{"formula": "ordered Hf0.5Zr0.5O2", "sg": "Pc, #7", "case": "Sr–H defect pair (Sr_Hf–H_i), polar orthorhombic phase, Hf and Zr in alternate (001) planes, charge 0, spin 1/2, about C1 symmetry, nucleus: Zr with 7 O at 2.02 to 2.31 Å, 2.1 Å from the atom with the most spin", "xc": "PBEsol on HSE06 geometries", "remark": "this charge is never the stable one", "⁹¹Zr quadrupole coupling constant CQ [MHz]": -19.4, "local spin population from Voronoi analysis [electrons]": -0.008}
{"formula": "baddeleyite (ZrO2)", "case": "Cl–Hf defect pair (ClO–HfZr), charge 0, spin 1/2, on the O site with 3 Zr at a mean 2.09 Å, about C1 symmetry, nucleus: Zr with 7 O at 2.03 to 2.32 Å, 4.02 Å from the atom with the most spin", "xc": "DD-PBE0 on HSE06 geometries", "remark": "not checked against measurements", "⁹¹Zr quadrupole coupling constant CQ [MHz]": -26.9}